Calculated properties

amorphous Si₀.₇₅P₀.₁₁Mg₀.₀₈K₀.₀₆O₁.₈₈₅ / r²SCAN+rVV10 (remark: a learned potential made the glass; this method failed its lab check; its conductivities tend to be low) / Allen-Feldman thermal conductivity (600 K): 0.995 W/(m K)
amorphous Si37Sb20Te43 / r²SCAN+rVV10 (remark: a learned potential made the glass; this method failed its lab check; its conductivities tend to be low) / Allen-Feldman thermal conductivity (600 K): 0.130 W/(m K)
amorphous Si₀.₅₄Mg₀.₂₆Ti₀.₂O₁.₇₄ / r²SCAN+rVV10 (remark: a learned potential made the glass; this method failed its lab check; its conductivities tend to be low) / Allen-Feldman thermal conductivity (600 K): 1.20 W/(m K)
amorphous Sn₀.₆₂In₀.₃₈O₁.₈₁ / r²SCAN+rVV10 (remark: a learned potential made the glass; this method failed its lab check; its conductivities tend to be low) / Allen-Feldman thermal conductivity (600 K): 0.930 W/(m K)
amorphous Ta₀.₃₄Zr₀.₃Y₀.₂Sc₀.₁₆O₁.₉₉ / r²SCAN+rVV10 (remark: a learned potential made the glass; this method failed its lab check; its conductivities tend to be low) / Allen-Feldman thermal conductivity (100 K): 0.419 W/(m K) / Allen-Feldman thermal conductivity (150 K): 0.587 W/(m K) / Allen-Feldman thermal conductivity (200 K): 0.709 W/(m K) / Allen-Feldman thermal conductivity (250 K): 0.797 W/(m K) / Allen-Feldman thermal conductivity (400 K): 0.937 W/(m K) / Allen-Feldman thermal conductivity (500 K): 0.980 W/(m K)
amorphous Zn₀.₆₂Ge₀.₃In₀.₀₈O₁.₃₄ / r²SCAN+rVV10 (remark: a learned potential made the glass; this method failed its lab check; its conductivities tend to be low) / Allen-Feldman thermal conductivity (600 K): 0.758 W/(m K)
amorphous C33H27Si27N13 at 2.168 g/cm³ / r²SCAN+rVV10 (remark: a learned potential made the glass; this method failed its lab check; its conductivities tend to be low) / Allen-Feldman thermal conductivity (600 K): 0.978 W/(m K)
amorphous Sn45Zn28Ga19In8 oxide / r²SCAN+rVV10 (remark: a learned potential made the glass; this method failed its lab check; its conductivities tend to be low) / Allen-Feldman thermal conductivity (600 K): 0.912 W/(m K)
amorphous Ge₅Se₆Te₈₉ / r²SCAN+rVV10 (remark: a learned potential made the glass; this method failed its lab check; its conductivities tend to be low) / Allen-Feldman thermal conductivity (600 K): 0.140 W/(m K)
amorphous Ge₁₄S₂₂Se₃₀Te₃₄ / r²SCAN+rVV10 (remark: a learned potential made the glass; this method failed its lab check; its conductivities tend to be low) / Allen-Feldman thermal conductivity (600 K): 0.129 W/(m K)
amorphous As₃₇Se₆₃ / r²SCAN+rVV10 (remark: a learned potential made the glass; this method failed its lab check; its conductivities tend to be low) / Allen-Feldman thermal conductivity (600 K): 0.151 W/(m K)
amorphous La46Hf37Zr17 oxide / r²SCAN+rVV10 (remark: a learned potential made the glass; this method failed its lab check; its conductivities tend to be low) / Allen-Feldman thermal conductivity (600 K): 0.887 W/(m K)